DFT results

1. ordered Sn2.5Ge1.5C (Cm): PET-MAD-S 1.6 (machine-learned potential) elastic Debye temperature 260.1 K
2. ordered Mg0.5Zn0.5GeO3 (R3): r2SCAN meta-GGA elastic Debye temperature 617.2 K
3. KNa2PS4 (I-42m): DFT (PBE) elastic Debye temperature 247.2 K
4. fcc Fe (Fm-3m): MEAM (force field) (remark: not the ground state) elastic Debye temperature 345.0 K; vs observed: Fe (phase not stated): Debye temperature 470 K (mostly from low-temperature calorimetry)
5. Te (Pmma): r2SCAN+rVV10 elastic Debye temperature 116.2 K; vs observed: Te (P3121): Debye temperature 153 K (low-temperature value)
6. Zn3SeTe2 (I-4m2): DFT (PBEsol) elastic Debye temperature 237.5 K
7. ordered YSc0.5In0.5N2 (R3m): DFT (PBEsol) elastic Debye temperature 583.9 K
8. InAlP2 (P3m1): r2SCAN meta-GGA elastic Debye temperature 390.4 K
9. Al3PAsSb (Imm2): MACE-MPA-0 (machine-learned potential) elastic Debye temperature 354.4 K
10. ordered AlP0.25As0.5Sb0.25 (Pm): PET-MAD-S 1.6 (machine-learned potential) elastic Debye temperature 374.0 K
11. HfSi3O8 (P2/m): r2SCAN+D3(BJ)-ATM elastic Debye temperature 863.3 K
12. cinnabar-type CdTe (P3_121): MACE-MPA-0 (machine-learned potential) elastic Debye temperature 173.5 K; vs observed: CdTe (sphalerite, F-43m): Debye temperature 158 K (best fit to thermal property data)
13. BaNa2S2 (P-3m1): DFT (PBEsol) elastic Debye temperature 291.9 K
14. Ba2LaNbO6 (C2/m): DFT (PBEsol) elastic Debye temperature 342.4 K
15. CoSn (Pm-3m): DFT-LDA elastic Debye temperature 250.5 K
16. Hf2Zn (I4/mmm): DFT (PBE) elastic Debye temperature 267.1 K
17. B4 ZnO: DFT-LDA elastic Debye temperature 403.6 K; vs observed: Debye temperature 416 K (wurtzite, extrapolated to 0 K)
18. Li2TiWO6 (R3): PW91 elastic Debye temperature 443.2 K
19. CuAu-ordered GaP0.5As0.5: DFT (PBEsol) elastic Debye temperature 377.6 K
20. YAlN2 (P3m1): DFT (PBE) elastic Debye temperature 437.3 K
21. InAl2As3 (Cm): MACE-MPA-0 (machine-learned potential) elastic Debye temperature 296.2 K
22. Zn6SSe4Te (P3m1): DFT (PBE) elastic Debye temperature 263.6 K
23. cubic LaOF (F-43m): PET-OMAD-S+D3(BJ) (machine-learned potential) elastic Debye temperature 674.1 K
24. SrPbTi2O6 (P4mm): DFT (PBE) elastic Debye temperature 369.4 K
25. ordered SrZr0.5Hf0.5O3 (P4mm): MACE-MPA-0 (machine-learned potential) elastic Debye temperature 429.8 K
26. Y3Sc2InN6 (P3m1): r2SCAN meta-GGA elastic Debye temperature 633.3 K
27. GeSi2 (I-4m2): DFT (PBEsol) elastic Debye temperature 496.9 K
28. Co (Fm-3m): r2SCAN meta-GGA elastic Debye temperature 514.2 K; vs observed: Debye temperature 410 K (cubic)
29. RuAsP (Pmn21): DFT (PBEsol) elastic Debye temperature 551.1 K
30. Ga5AlN6 (Cm): SevenNet-l3i5 (machine-learned potential) elastic Debye temperature 616.2 K
31. ordered Cd0.5Zn0.5Se (P-4m2): Stillinger-Weber (force field) elastic Debye temperature 261.2 K
32. In6N5P (Cm): PET-MAD-S 1.6 (machine-learned potential) elastic Debye temperature 349.3 K